With r²SCAN+D3(BJ), we obtain for neutral V_{Sc} (site 2 of 2) in Sc2InN3 (No. 15) (36-atom cell) a computed gap between the highest occupied and lowest unoccupied levels of 0.000 eV.